{"formula": "gas-phase dissociation SiF3(Me-amd) → SiF3 + Me-amd", "case": "Me-amd: N,N'-dimethylacetamidinato", "xc": "ωB97M-V//ωB97X-D3(BJ)", "remark": "not checked against measurements", "dissociation energy at 0 K [eV]": 4.79}
{"formula": "S substituting for Ni at the coincidence interface of Pnma NiSi(010) with two sheets of graphene", "case": "one solute in every 1.13 nm², 4:21 surface cells coincident, 12.6° twist, graphene lattice strained by 2.4% and 1%", "xc": "r2SCAN+rVV10", "remark": "not checked against measurements; an idealized interface, with no sites tried inside the graphene", "surface segregation energy of a substitutional solute from bulk NiSi onto the NiSi fracture surface (< 0 when bound) [eV]": -5.10}
{"formula": "a shorted capacitor of polar (Pca21) ZrO2 (111) between Mo-ended MoN(0001) electrodes", "case": "6 cation planes thick, NiAs-type MoN strained to fit the film, abrupt single-domain model, polarization counted from cubic fluorite", "xc": "LDA on r2SCAN+rVV10 geometries", "remark": "the same calculation in HSE06 missed its lab check; the film became distorted at an interface", "electron barrier height for polarization directed away from the interface [eV]": 1.02, "electron barrier height for polarization directed toward the interface [eV]": 0.84, "Schottky barrier for holes ΦBp (P away from the contact) [eV]": 2.77, "φBp at the interface where P points from the film into the electrode [eV]": 2.95}
{"formula": "α-quartz SiO2(10-10) with 7.6 vicinal silanols per nm²", "xc": "PBEsol ΔSCF on r2SCAN+rVV10 geometries", "remark": "its lab check passed, but had no case like this", "interior Si 2p3/2 BE (depth ≈ 5 Å, vs. E_vac, one-point calibration to experiment) [eV]": 108.53, "interior O 1s BE (depth ≈ 5 Å, vs. E_vac, one-point calibration to experiment) [eV]": 538.08}
{"formula": "bare monoclinic HfO2(-111)", "case": "C atom (bonded to 3 H and O) of intact adsorbed MeOH, coverage 0.76 per nm²", "xc": "PBEsol ΔSCF on r2SCAN+rVV10 geometries", "remark": "not checked against measurements", "C 1s ΔBE vs. C bonded to 3 H and O in MeOH gas [eV]": -0.75}
{"formula": "monoclinic ZnGaInO4", "sg": "P2/m, no. 10", "case": "Al_Ga-N_O associate, Ga and Zn ordered in rows, charge +2, spin 1/2, on the O site with 2 Ga and 2 Zn at a mean 1.99 Å, about Cs symmetry, nucleus: O with 2 Ga at 1.86 to 1.93 Å and 1 Zn at 2.06 Å, 3.09 Å from the atom with the most spin, mean of 2 alike", "xc": "PBEsol on HSE06 geometries", "isotropic hyperfine interaction with the oxygen-17 nucleus [MHz]": -4.43, "anisotropic ¹⁷O hyperfine coupling constant b (A∥ = a + 2b) [MHz]": -2.75, "oxygen-17 quadrupole coupling constant (QCC) [MHz]": 3.80, "Voronoi spin population of the atom [electrons]": 0.016}
{"formula": "amorphous 1:1:2 indium-gallium-zinc oxide", "case": "O atom (bonded to 2 In and 2 Zn at 1.96 to 2.29 Å), no defects, quench #5", "xc": "HSE06 on r2SCAN geometries", "remark": "such values missed their lab check; a learned potential made the glass", "nuclear quadrupole coupling constant C_Q of ¹⁷O [MHz]": 1.46}
{"formula": "conversion of aqueous [Cu(H2O)6]²⁺ to [Cu(C2H4NO2)(H2O)3]⁺ with uptake of one C2H4NO2⁻ and loss of 3 H2O", "case": "ligand, in any protonation state: acetohydroxamate", "xc": "ωB97M-V/SMD//B3LYP-D4 with 12 explicit outer waters", "remark": "this method missed its lab check; the method's mean absolute error on like measurements is 1.8 log units", "log10 of the complex formation constant at 25 °C": 10.3, "standard Gibbs energy of reaction (ΔrG°) at 25 °C [kJ/mol]": -58.8}
{"formula": "beta-Ga2O3", "sg": "C2/m, no. 12", "case": "Ti_Ga-v_Ga associate, charge 0, spin 1, on the Ga site with 4 O at a mean 1.84 Å and the Ga site with 4 O at a mean 1.84 Å, about C2h symmetry, nucleus: O with 4 Ga at 1.88 to 2.10 Å, 2.74 Å from the atom with the most spin, mean of 4 alike", "xc": "PBEsol on HSE06 geometries", "isotropic hyperfine interaction with the oxygen-17 nucleus [MHz]": -0.96, "anisotropic ¹⁷O hyperfine coupling constant b (A∥ = a + 2b) [MHz]": -3.84, "oxygen-17 quadrupole coupling constant (QCC) [MHz]": -2.13, "Voronoi spin population of the atom [electrons]": 0.044}
{"formula": "GaN(10-10), with one NH2 on each top Ga and one H on each top N", "case": "reaction N-H* + MoO2Cl2 → N-MoO2Cl* + HCl (first ligand exchange), 0.99 nm² cell", "xc": "ωB97M-V//r2SCAN+rVV10", "remark": "not checked against measurements", "binding energy before reaction (negative if bound) [eV]": -1.78, "ΔE_rxn from the separated reactants to the separated products [eV]": -0.25, "reaction energy for the lowest-energy site found, between separated reactants and separated products [eV]": -0.55, "product-complex energy relative to the separated reactants (products adsorbed, not yet desorbed) [eV]": -1.58, "energy needed to release the adsorbed product into the gas phase [eV]": 1.33}
{"formula": "bare Si(100) in the p(2×2) buckled-dimer reconstruction", "case": "F atom (bonded to C; one of 6 alike) of intact adsorbed hexafluorobutadiene, surface coverage 0.85 nm⁻²", "xc": "PBEsol ΔSCF on r2SCAN+rVV10 geometries", "remark": "its lab check passed, but had no case like this", "F 1s XPS peak position on a binding-energy scale zeroed at the adsorbate-free surface's vacuum level and calibrated with one measured line [eV]": 691.14}
{"formula": "RhI(ads) → Rh(ads) + I(ads) on mixed Al/Rh-terminated RhAl(110)", "xc": "r2SCAN+rVV10//rev-vdW-DF2", "remark": "the same calculation in rev-vdW-DF2 missed its lab check", "ETS − EIS, with the adsorbed reactant as initial state [eV]": 0.39}
{"formula": "2H-MoSe2 (P63/mmc) with As on 1% of the Se sites (3.2×10²⁰ cm⁻³)", "case": "bulk layered crystal, periodic array of neutral dopants, at the undoped r2SCAN+rVV10 lattice", "xc": "r2SCAN on r2SCAN+rVV10 geometries", "remark": "the same calculation in HSE06 missed its lab check", "relative spin-orbit correction to the hole conductivity mass (host bands held rigid, equal hole density) [%]": -1}
{"formula": "gas-phase reaction P(OEt)3 + NH3 → P(NH2)(OEt)2 + EtOH", "xc": "transition-state theory on ωB97M(2)//PBE0-D3(BJ)", "remark": "not checked against measurements; the barrier from the reactants' complex may be much higher", "decadic logarithm of the rate per molecule (s⁻¹) at T = 200 °C with 100 Pa of the co-reactant": -21.6, "decadic logarithm of the rate per molecule (s⁻¹) at T = 300 °C with 100 Pa of the co-reactant": -17.5, "decadic logarithm of the rate per molecule (s⁻¹) at T = 400 °C with 100 Pa of the co-reactant": -14.6}
{"formula": "hexagonal TaSi2", "sg": "P6222, no. 180", "case": "substitutional Cu on the Ta site at a stacking fault on the (0001) plane, R = 1/6[2-1-10]", "xc": "r2SCAN", "remark": "not checked against measurements; a lower structure may be missing", "segregation energy at the site closest to the fault plane (negative = bound) [eV]": 0.341, "ΔE_seg (most favorable site near the fault, negative = segregation favored) [eV]": -0.072, "change in fault energy per 1% of sites, estimated for a dilute random solid solution [mJ/m²]": 2.6}
{"formula": "amorphous 2:1:1 indium-gallium-zinc oxide", "case": "Zn atom (neighbours O at 1.91, 1.93 and 1.99 Å; H at 1.66 Å; nearest metal Zn at 2.74 Å; 1.66 Å from the defect) at an O vacancy holding one H (charge -1; as H on metal; the missing O was bonded to 2 In and 2 Zn; nearest metals Zn at 1.5 Å, Zn at 2.1 Å, In at 2.5 Å, In at 2.5 Å and In at 2.9 Å)", "xc": "r2SCAN", "remark": "not checked against measurements; a learned potential made the glass; it may ionize in a larger cell; metals trap two of the electrons, and in HSE06 such forms are almost never as stable as charge +1; includes a lasting rearrangement of the glass; without the cell's charged background, about 0.2 eV higher per unit of positive charge; with the core hole its sign may differ", "initial-state Zn 1s core-level shift (CLS) from the mean Zn binding energy in the defect-free film [eV]": 0.30, "initial-state Zn 1s core-level binding energy shift relative to the same atom in the defect-free structure [eV]": 0.40}